Compound; Space group; Theory; Remark; Excess enthalpy over a mechanical mixture of R-3 Li8HfO6 and R-3 Na8HfO6 [meV per atom]
HfLi7NaO6; #1; WC; doubtful: it includes the strain energy of another functional's geometry; 37.86
Na5Li3HfO6; R3; LDA; doubtful: it includes the strain energy of another functional's geometry; 12.45